Simulation summary

RbGeVBr₆ (P312, No. 149) / r2SCAN+U+rVV10 / average vanadium spin moment with its induced spin polarisation included: 2 μ_B
Hf₄BiSbP₂ (P6̄m2, No. 187) / r2SCAN / wavelength of the reflectance dip: 430 nm / R at the reflectance dip: 42 %
NiRhSn₂ (P3̄m1, No. 164) / r2SCAN / hyperbolic bandwidth: 0.00 eV / mean ε2 over 800–2500 nm (interband only, no Drude term): 23
Ni₅IrGa₆ (C2/m, No. 12) / r2SCAN / N(EF): 0.49 per eV per atom